Computed values

Task: estimate the GGA-PBEsol result for orthorhombic ordered Sn0.5Si0.25Ge0.25O2 (space group Imm2, No. 44) (remark: doubtful: the cell and its end members may not have kept one structure).
Answer: energy of mixing from SnGeO4 and SnSiO4 in the I41md structure 2.346 meV/atom